Calculated properties

We ran transition-state theory on ωB97M-V//r²SCAN+rVV10 on the etch step (*O)2SiF2 + F(g) → (*O)SiF3 + *O• (F• breaking the Si-O back bond, from the Si side; once the site has reacted with 1 HF) on F-covered α-cristobalite SiO$_{2}$(101), 4.9 F per nm² (cell area 1.63 nm²) (remark: r2SCAN+rVV10 missed its lab check on barriers; a barrierless path may exist; a structure isn't fully relaxed; semilocal DFT tends to lower or remove radicals' barriers) and found that its log10 of the rate per vacant site in s⁻¹ for barrier crossing from the gas phase, 1 Torr and 25 °C is 3.1, its log10 of the rate per vacant site in s⁻¹ for barrier crossing from the gas phase, 1 Torr and 250 °C is 3.5 and its log10 of the rate per vacant site in s⁻¹ for barrier crossing from the gas phase, 1 Torr and 600 °C is 3.8.